Computed values

tetragonal Cu5ZnAl2 (space group No. 139)
functional: r²SCAN
electronic DOS at the Fermi energy: 0.24 per eV per atom

monoclinic Sr2Cu2Ga (space group No. 15)
functional: r²SCAN
electronic DOS at the Fermi energy: 0.56 per eV per atom

tetragonal HfCu6Si2 (space group No. 123)
functional: r²SCAN
electronic DOS at the Fermi energy: 0.33 per eV per atom

tetragonal La4BiTe7 (space group No. 115)
functional: r2SCAN+rVV10
electronic DOS at the Fermi energy: 0.18 per eV per atom

tetragonal Mg2Ir5B2P (space group No. 127)
functional: r²SCAN
electronic DOS at the Fermi energy: 0.27 per eV per atom

orthorhombic ScCo2CP (space group No. 63)
functional: r²SCAN
electronic DOS at the Fermi energy: 0.68 per eV per atom

tetragonal TaNb4Mo5 (space group No. 123)
functional: r²SCAN
electronic DOS at the Fermi energy: 0.58 per eV per atom

orthorhombic Hf2CuN (space group No. 63)
functional: r²SCAN
electronic DOS at the Fermi energy: 0.35 per eV per atom

NbMn4Al (space group F-43m)
functional: r²SCAN
electronic DOS at the Fermi energy: 0.81 per eV per atom

triclinic Au2RuF8 (space group No. 2)
functional: r2SCAN+rVV10
electronic DOS at the Fermi energy: 0.12 per eV per atom

tetragonal Ag3NpF8 (space group No. 139)
functional: r2SCAN+U
electronic DOS at the Fermi energy: 0.64 per eV per atom

triclinic Ag13In2 (space group No. 2)
functional: r²SCAN
electronic DOS at the Fermi energy: 0.27 per eV per atom

hexagonal Zr3Ni4Si2 (space group No. 189)
functional: r²SCAN
electronic DOS at the Fermi energy: 0.89 per eV per atom

orthorhombic Ce2YbPdPt2Sn3 (space group No. 38)
functional: r²SCAN
electronic DOS at the Fermi energy: 1.06 per eV per atom

V5Ni4Pt (space group P4/mmm)
functional: r²SCAN
electronic DOS at the Fermi energy: 0.80 per eV per atom

tetragonal Ca2Rh3PtGe4 (space group No. 115)
functional: r²SCAN
electronic DOS at the Fermi energy: 0.57 per eV per atom

SrZn4Sn3 (space group P4/mmm)
functional: r²SCAN
electronic DOS at the Fermi energy: 0.31 per eV per atom

cubic Y6Zn23C (space group No. 225)
functional: r²SCAN
electronic DOS at the Fermi energy: 0.34 per eV per atom

Y3TiNi8 (space group R3m)
functional: r²SCAN
electronic DOS at the Fermi energy: 0.66 per eV per atom

hexagonal NbCoGa (space group No. 189)
functional: r²SCAN
electronic DOS at the Fermi energy: 0.058 per eV per atom

tetragonal LaMgMnGe2 (space group No. 119)
functional: r²SCAN
electronic DOS at the Fermi energy: 0.29 per eV per atom

MgHf2MnIr2Al2 (space group P-4m2)
functional: r²SCAN
electronic DOS at the Fermi energy: 0.17 per eV per atom

cubic Ta3W (space group No. 223)
functional: r²SCAN
electronic DOS at the Fermi energy: 1.22 per eV per atom

monoclinic Pt2Zn (space group No. 12)
functional: r²SCAN
electronic DOS at the Fermi energy: 0.52 per eV per atom